Simulation summary

PET-MAD-S 1.6 (machine-learned potential) predicts that the (100) surface plane of ordered In0.8Ga0.2P (Imm2, #44) (4.1 Å slab) has a surface energy of 0.60 J/m2.
SevenNet-l3i5 (machine-learned potential) gives the (10-10) surface plane of hcp cobalt metal (P63/mmc, #194) (10.8 Å slab) a surface energy of 2.12 J/m2. Experiment gives Co (β (HCP), P63/mmc) a mean surface energy of 2.1 J/m².
SevenNet-l3i5 (machine-learned potential) predicts that the (100) surface of theta-Al2O3 (C2/m) (11.5 Å film) has a surface energy of 0.64 J/m2. Experiment gives Al2O3 (phase not stated) a mean surface energy of 0.905 J/m² (face).
GGA-PBE predicts that the (11-20) surface plane of wurtzite aluminium arsenide (6.0 Å slab) (remark: doubtful: it includes the strain energy of another functional's geometry) has a surface energy of 0.71 J/m2.
GGA-PBEsol gives the (11-20) surface of InAlSe3 (R3c) (13.3 Å film) a surface energy of 0.42 J/m2.
GGA-PBEsol predicts that the (100) surface plane of AsIn3PSb (Imm2, #44) (11.1 Å slab) (remark: doubtful: it includes the strain energy of another functional's geometry) has a surface energy of 0.55 J/m2.
GGA-PBE gives the (11-20) surface of FePtSi4 (R-3m) (5.7 Å film) (remark: doubtful: it includes the strain energy of another functional's geometry) a surface energy of 1.35 J/m2.
DFT-LDA predicts that the (001) surface of Cu2Sb-type MnAlGe (P4/nmm) (5.8 Å film) (remark: doubtful: it includes the strain energy of another functional's geometry) has a surface energy of 1.60 J/m2.
MACE-MPA-0 (machine-learned potential) predicts that the (001) surface plane of N3NbTi2 (Immm, #71) (18.3 Å slab) has a surface energy of 2.31 J/m2.
GGA-PBE gives the (001) surface of TaSi2 (Fddd) (10.8 Å film) a surface energy of 2.22 J/m2.
GGA-PBEsol gives the (001) surface of α-PbF2 (Pnma) (7.6 Å film) a surface energy of 0.20 J/m2.
MACE-MPA-0 (machine-learned potential) predicts that the (101) surface of CuO (P42/mmc) (10.1 Å film) has a surface energy of 0.54 J/m2.
TPSS gives the (100) surface plane of ordered Sn0.5Si0.5O2 (Pmn21, #31) (5.9 Å slab) (remark: doubtful: it includes the strain energy of another functional's geometry) a surface energy of 0.78 J/m2.
PET-OMat-S (machine-learned potential) predicts that the (11-20) surface plane of Al2GaP3 (P3m1, #156) (3.9 Å slab) has a surface energy of 0.67 J/m2.
EAM (force field) predicts that the (110) surface plane of CoCuFe2 (Pmmm, #47) (8.0 Å slab) has a surface energy of 1.50 J/m2.
GGA-PBE predicts that the (110) surface plane of L21 Cu2InSc (8.9 Å slab) (remark: doubtful: it includes the strain energy of another functional's geometry) has a surface energy of 1.26 J/m2.